First-principles data

compound; space group; case; functional; result
In4 Ni1 Rh2; I4/mmm; -; HSE06; density of states within about 0.2 eV of the Fermi level 0.343 states/eV per atom
Ba1 Ga3 In1; I4̄m2; under biaxial strain of +3% in the (001) plane; rev-vdW-DF2; "density of states within about 0.2 eV of the Fermi level 0.321 states/eV per atom; energy relative to the unstrained cell 8.626 meV/atom; mean in-plane stress, positive in tension 1.817 GPa"